Calculated properties

| Compound | Space group | Functional | Remark | Result |
|---|---|---|---|---|
| Ba-Ag-Au compound Ba2AgAu | P3m1 | DFT-PBEsol | - | shear modulus (VRH average) 5.19 GPa; aggregate Young's modulus Y (VRH) 13.99 GPa; elastic constant C11 23.91 GPa; elastic constant C12 11.66 GPa; elastic constant C13 10.38 GPa; elastic constant C33 24.10 GPa |
| ordered La3PSe1.5S0.5 | C2 | PET-OMAD-S (machine-learned potential) | - | shear modulus (VRH average) 24.71 GPa; aggregate Young's modulus Y (VRH) 66.71 GPa; highest zone-center phonon frequency of the computed cell 251.1 cm⁻¹; mixing enthalpy with respect to Immm La3PSe2 and Immm La3PS2 0.201 meV atom⁻¹; Poisson's ratio (Voigt–Reuss–Hill average) 0.350; v_L (polycrystal) 4.214 km/s |
| Ta2NbRu3Ni3Cu3 | P-1 | SevenNet-0 (machine-learned potential) | doubtful: it relaxed to a cell whose proportions differ from the given one's by over 8% | shear modulus (VRH average) 27.66 GPa; aggregate Young's modulus Y (VRH) 79.07 GPa; highest zone-center phonon frequency of the computed cell 209.8 cm⁻¹; mixing enthalpy with respect to Pmmm NbRuNiCu and Pmmm TaRuNiCu -1.162 meV atom⁻¹; Poisson's ratio (Voigt–Reuss–Hill average) 0.429; v_L (polycrystal) 4.460 km/s |
| Si2Te3S | C2 | PET-MAD-S 1.6 (machine-learned potential) | - | shear modulus (VRH average) 13.98 GPa; aggregate Young's modulus Y (VRH) 34.48 GPa; highest zone-center phonon frequency of the computed cell 464.2 cm⁻¹; mixing enthalpy with respect to I-42d SiS2 and I-42d SiTe2 28.62 meV atom⁻¹; Poisson's ratio (Voigt–Reuss–Hill average) 0.233; v_L (polycrystal) 3.105 km/s |
| SrBi2ZrO6 | R3 | SevenNet-0 (machine-learned potential) | - | shear modulus (VRH average) 12.71 GPa; aggregate Young's modulus Y (VRH) 35.85 GPa; elastic constant C11 110.3 GPa; elastic constant C12 85.60 GPa; elastic constant C13 40.13 GPa; elastic constant C33 78.69 GPa |
| gallium indium phosphide (GaIn2P3) | Imm2 | PET-MAD-S 1.6 (machine-learned potential) | - | shear modulus (VRH average) 36.62 GPa; aggregate Young's modulus Y (VRH) 93.26 GPa; Poisson's ratio (Voigt–Reuss–Hill average) 0.273; theoretical Vickers hardness (H_v, empirical model) 5.530 GPa; v_L (polycrystal) 5.071 km/s; v_t (polycrystal) 2.832 km/s |
| LuCuSi | P63mc | PET-MAD-S 1.6 (machine-learned potential) | doubtful | shear modulus (VRH average) 53.71 GPa; aggregate Young's modulus Y (VRH) 135.1 GPa; Poisson's ratio (Voigt–Reuss–Hill average) 0.257; v_L (polycrystal) 4.401 km/s; v_t (polycrystal) 2.516 km/s; elastic Debye temperature θ_D 321.2 K |
| Ti-Pd compound Ti5Pd3 | P4/mmm | PET-OMat-S (machine-learned potential) | - | shear modulus (VRH average) 48.53 GPa; aggregate Young's modulus Y (VRH) 130.2 GPa; elastic constant C11 197.1 GPa; elastic constant C12 87.16 GPa; elastic constant C13 124.3 GPa; elastic constant C33 164.3 GPa |